DFT results

a (001)-oriented LaRu$_{2}$Si$_{2}$ surface (space group I4/mmm) was studied in r²SCAN, where its workfunction equals 1.99 eV. a (110)-oriented La$_{3}$Lu surface (space group Pm$\bar{3}$m) was studied in PBE, where its workfunction equals 3.02 eV. Within r2SCAN+rVV10, a (100)-oriented full-Heusler Ru$_{2}$TiSi surface is found to have a workfunction of 3.59 eV. Within PBE, a (101)-oriented HgInAs$_{2}$ surface (space group I$\bar{4}$2d) is found to have a workfunction of 4.64 eV. Within PBE, the (001) surface of ThNi (space group P21/m) (no spin) is found to have a workfunction of 2.98 eV. Within r²SCAN, a (101)-oriented Ba$_{2}$PdAu surface (space group P2$_{1}$/m) is found to have a workfunction of 1.96 eV. Within r2SCAN+rVV10, a (100)-oriented rock-salt LuS surface (space group Fm$\bar{3}$m) is found to have a workfunction of 2.44 eV. Within PBE, a (0001)-oriented CaAuSb surface (space group P6$_{3}$/mmc) is found to have a workfunction of 2.11 eV. Within r²SCAN, a (100)-oriented RaBaPt$_{2}$Si$_{2}$ surface (space group P2$_{1}$) is found to have a workfunction of 2.75 eV. a (001)-oriented BaZr$_{2}$TeS$_{3}$ surface (space group I4/mmm) was studied in r2SCAN+rVV10, where its workfunction equals 4.19 eV. a (211)-oriented Sr$_{2}$PdPt surface (space group Fm$\bar{3}$m) was studied in PBE, where its workfunction equals 2.74 eV. Within r2SCAN+rVV10, a (001)-oriented TlPb$_{2}$Se$_{6}$ surface (space group I4/mcm) is found to have a workfunction of 4.37 eV.